Simulation summary

r²SCAN on HSE06 geometries gives a nearest-neighbor F_O–F_O pair in monoclinic hafnia (charge -1, spin 1/2, on the O site with 3 Hf at a mean 2.08 Å and the O site with 3 Hf at a mean 2.08 Å, about C1 symmetry, nucleus: Hf with 7 O at 2.07 to 2.24 Å, 3.34 Å from the atom with the most spin) (remark: hardly checked against measurements for such a metal; the orbital term is left out, and may be large; the isotropic part lacks core polarization) a ¹⁷⁷Hf Fermi contact hyperfine interaction of 12.2 MHz and a dipolar ¹⁷⁷Hf hyperfine coupling constant T (A∥ = a_iso + 2T) of 1.53 MHz.